Calculated properties

| Formula | Symmetry | Theory | Result |
|---|---|---|---|
| SiGe | P-6m2, no. 187 | DFT-LDA | lowest optical-branch frequency at the BZ center (negative for an imaginary mode) 72.01 1/cm |
| Ag2CeAs2 | P-3m1 | PW91 | hole eff. mass (directional harmonic avg.) 0.875 m₀ |
| L12 PdNi3 | - | DFT (PBEsol) | V/N 12 Å³ per atom |
| Ba2AlTaO6 | P4/mmm, no. 123 | TPSS | V/N 13 Å³ per atom |